Simulation summary

non-crystalline HfSiO4, reaction Hf-O + H2S → Hf-SH + H-O of one molecule with one Hf-O bond, reacted state of a reactive Hf–O bond of 1.97 Å, one chosen for a low product, attacked Hf bound to 6 O, leaving O bound to 2 Hf, angle 107° to the bond by r2SCAN+rVV10 (remark: a learned potential made the glass; other bonds change too; the attacked bond doesn't fully break) → net charge on the attacked Hf by Bader partitioning 2.66 e, partial charge (Bader) on the leaving O -1.32 e, Bader charge on the S atom of the molecule -0.60 e, QTAIM charge of the transferred H atom 0.67 e
non-crystalline HfAl2O5, reaction Hf-O + H2 → Hf-H + H-O of one molecule with one Hf-O bond, at one 2.07 Å bond picked for a low product, with the attacked Hf bonded to 7 O, and the leaving O to 2 Al and 1 Hf at angles of 103° and 104° to the bond, with the molecule beside it, before it reacts by r2SCAN+rVV10 (remark: a learned potential made the glass) → net charge on the attacked Hf by Bader partitioning 2.62 e, partial charge (Bader) on the leaving O -1.53 e, Bader charge of the molecule-derived attacking H -0.03 e, QTAIM charge of the transferred H atom 0.00 e